{"compound": "CCHCH₂CHC* on Ir(111)", "method": "RPBE//rev-vdW-DF2", "remark": "the same calculation in rev-vdW-DF2 missed its lab check", "formation energy (reference species: CH₄(g), H₂(g)) [eV]": 5.52}
{"compound": "SiBrCl₂(ads) on TiSi(210) (Si-term., b < c < a)", "method": "r2SCAN+rVV10//rev-vdW-DF2", "remark": "the same calculation in rev-vdW-DF2 missed its lab check", "E_f (vs. HCl(g), SiH₄(g), HBr(g), H₂(g)) [eV]": -4.08}
{"compound": "AlH₃Cl/γ-TiAl(110) (Al-terminated)", "method": "RPBE//rev-vdW-DF2", "remark": "the same calculation in rev-vdW-DF2 missed its lab check; a bond is so stretched that an adsorbate may be little more than its pieces", "formation energy referenced to solid Al and gas-phase HCl and H₂ [eV]": -1.98}
{"compound": "Al(CH3CH(CH2)CH3)(acac) adsorbed on Al-terminated RuAl(100)", "system": "acac: acetylacetonate", "method": "r2SCAN+rVV10//rev-vdW-DF2", "remark": "the same calculation in rev-vdW-DF2 missed its lab check", "energy of formation from Al(s), CH₄(g), H₂O(g) and H₂(g) [eV]": 4.58}
{"compound": "adsorbed SiOCH(CH₃)₂ on Si-terminated C54-TiSi₂(111)", "method": "rev-vdW-DF2", "remark": "this method missed its lab check", "E_f (vs. CH₄(g), H₂O(g), SiH₄(g), H₂(g)) [eV]": 1.04}
{"compound": "CH₃CCHCCH₂ adsorbate on NiSi₂(111), Si-terminated", "method": "rev-vdW-DF2", "remark": "this method missed its lab check", "formation energy (reference species: CH₄(g), H₂(g)) [eV]": 4.60}
{"compound": "CH2CCHC adsorbed on Ni/Si-terminated NiSi(010) (axes b < a < c)", "method": "RPBE//rev-vdW-DF2", "remark": "the same calculation in rev-vdW-DF2 missed its lab check", "formation energy (reference species: CH₄(g), H₂(g)) [eV]": 5.54}
{"compound": "atomic Al adsorbed on Al/Ir-terminated IrAl(110)", "method": "RPBE//rev-vdW-DF2", "remark": "the same calculation in rev-vdW-DF2 missed its lab check", "formation energy, Al(s) reference [eV]": -0.67}
{"compound": "oxygen interstitial defect in amorphous In-Ga-Zn oxide of metal composition In:Ga:Zn = 3:2:1", "system": "at a site where it rests at charge 0 as a peroxide ion, with O bonded to In at 2.14 Å, In at 2.14 Å, and O bonded to Zn at 1.96 Å, In at 2.24 Å, Zn at 2.30 Å, Fermi level at the conduction band minimum, against ½O2", "method": "HISS", "remark": "a learned potential made the glass; not checked against measurements, and a related check on crystals missed; a single hole may be bound too weakly; one site in one model", "defect formation energy, q = -1 [eV]": -0.28}
{"compound": "Zn(N(CH3)2) adsorbed on Mo(110)", "method": "RPBE//rev-vdW-DF2", "remark": "the same calculation in rev-vdW-DF2 missed its lab check", "energy of formation from Zn(s), CH₄(g), NH₃(g) and H₂(g) [eV]": 1.84}
{"compound": "single O₂ molecule in an interstitial position in low-density (4.75 g/cm³) amorphous InGaZnO₄", "system": "site next to a void, relaxing at q = 0 to triplet O₂ with no O–metal bonds, Fermi level at the CBM, referenced to gas-phase O₂", "method": "HISS", "remark": "a learned potential made the glass; not checked against measurements, and a related check on crystals missed; without dispersion; one site in one model", "defect formation energy, q = 0 [eV]": -0.03, "defect formation energy, q = -1 [eV]": -0.46, "defect formation energy, q = -2 [eV]": -0.61}
{"compound": "molecule of N₂ occupying an interstice in an amorphous oxide of Ga and Zn in the atomic ratio 5:1", "system": "located by a void, where at net charge 0 it sits as N₂ in molecular form, one N free of metal bonds and the other forming a 2.44 Å Zn–N bond, electron chemical potential at the CBM, referred to gaseous N₂", "method": "HSE06", "remark": "a learned potential made the glass; not checked against measurements; without dispersion; one site in one model", "defect formation energy, q = 0 [eV]": 2.05}